Calculated properties

Within rVV10, Ga1 Na1 P2 S3 Se3 (space group #1) (remark: without LO-TO splitting) is found to have a highest-frequency Γ mode without LO–TO splitting of 518 cm-1.
Within r²SCAN, Co2 Mg1 Y2 (space group #71) (under 1.5 GPa) (remark: without LO-TO splitting) is found to have a highest-frequency Γ mode without LO–TO splitting of 275 cm-1.
Within HSE, Au3 Ge1 Sr2 (space group #166) (remark: without LO-TO splitting) is found to have a highest-frequency Γ mode without LO–TO splitting of 144 cm-1.
Within MACE-MPA-0 (machine-learned potential), Co1 Ge2 (space group #225) (remark: without LO-TO splitting) is found to have a highest-frequency Γ mode without LO–TO splitting of 216 cm-1.